Formula & Symmetry & Case & Functional & Remark & Result \\
\hline
brownmillerite In$_2$Sr$_2$O$_5$ & - & K on the Sr site, 12.5% K-doped & B1WC & doubtful: a missing or small moment may come from starting with too little spin, or none & total spin moment m$_s$ of the cell 0.000 Bohr magnetons; max. atomic spin moment m$_s$ 0.000 Bohr magnetons \\
RbCsH$_2$ & Cmmm, orthorhombic & at a (110) biaxial strain of +1.2% & PBEsol & - & a-axis lattice constant 5.086 Å; cell parameter along the b axis 5.197 Å; lattice parameter c 7.361 Å \\
UPTe & I4/mmm, tetragonal & neutral P antisite on the Te site, simulation box of 30 atoms & v2-sregTM & - & DOS near E$_F$ (about ±0.4 eV) 1.110 states/eV per atom; spin polarisation of the electronic states near the Fermi level 65.01 %; total spin moment m$_s$ of the cell 17.15 Bohr magnetons; max. atomic spin moment m$_s$ 1.802 Bohr magnetons \\
Sr3SeTe2 & Immm & (001) surface, 20.6 Å film & PBEsol & - & surface formation energy 0.61 J/m2 \\
CrB-type tantalum monoboride & - & Nb on the Ta site, 1/14 substitution & PBEsol & - & substitutional energy 0.03 eV \\
Ta$_2$TiZrSi$_8$ & Pmm2, orthorhombic & Hf on the Ta site (site 2 of 2), 1/8 substitution & r²SCAN-L & doubtful: it includes the strain energy of another functional's geometry & substitutional energy -0.86 eV \\
Co$_8$Fe$_3$Cr & Cm, monoclinic & - & MEAM (force field) & - & Debye characteristic temperature from elastic data 430.4 K \\
HfTi2Si2 & P4/mbm & - & r²SCAN+SOC & - & formation enthalpy -0.79 eV/atom \\
Cd4SSe3 & P3m1 & neutral S vacancy (site 2 of 2), 48-atom cell, from the pure elements & PBEsol & - & energy of formation 2.80 eV \\
Ni$_3$PtCo & R3m, rhombohedral & - & PET-OMat-S (machine-learned potential) & - & K$_0$ 210 GPa \\
Ga$_2$Ir$_2$La & P4/nmm, tetragonal & (100)-oriented surface, 8.5 Å thin film & r2SCAN & - & DOS near E$_F$ (about ±0.2 eV) 0.489 states/eV per atom \\
NiCo$_4$ & - & (110) film, roughly 8 Å in thickness, corresponding to a {210} face of the cubic parent & r2SCAN & - & DOS near E$_F$ (about ±0.2 eV) 0.740 states/eV per atom; spin polarisation of the electronic states near the Fermi level -65.23 %; max. atomic spin moment m$_s$ 2.121 Bohr magnetons \\
AuKSe$_2$ & P4/mbm, tetragonal & Mg on the Au site, 25% Mg-doped & HSE06 & - & calculated largest eigenvalue gap in the neighborhood of the Fermi level 1.240 eV; calculated electronic gap between occupied and empty levels 0.000 eV \\
Mg4Se3S & P-43m & - & SCAN & - & cell volume per atom 25.2 A^3/atom \\
BaSrMg2In6 & C222 & - & BLYP & - & formation enthalpy -0.39 eV/atom \\
FeReP & Pnma, orthorhombic & - & TM & doubtful: it includes the strain energy of another functional's geometry & formation enthalpy -0.48 eV/atom \\
Hf3ZrS8 & Cm & - & rev-vdW-DF2 & - & cell volume per atom 22.4 A^3/atom \\
Ca$_2$Ge$_3$O$_8$ & C2/m, monoclinic & (110)-oriented surface, 15.4 Å thin film & HISS & - & calculated min. direct gap 5.854 eV \\
CaY2ZrP4 & P2/m & - & AM05 & - & DOS near E$_F$ (about ±0.4 eV) 0.178 states/eV per atom \\
Cu$_2$ScMg & Fm-3m, cubic & - & r2SCAN & - & calculated band gap 0.00 eV \\
Ni$_7$Co & Fm-3m, cubic & - & MEAM (force field) & - & K$_0$ 195 GPa \\
LiNa$_2$TeF & P4/mmm, tetragonal & - & HSE06 & - & calculated band gap 3.25 eV \\
Mo$_4$W$_2$Nb & Fmmm, orthorhombic & - & MVS & - & DOS near E$_F$ (about ±0.2 eV) 0.441 states/eV per atom \\
Mo$_2$CeCSi$_2$ & P4/mmm, tetragonal & neutral missing Si atom, simulation box of 24 atoms & r2SCAN & - & mean outward relaxation of the nearest neighbours around the defect 0.040 Å; maximum atomic displacement in the host lattice 0.083 Å \\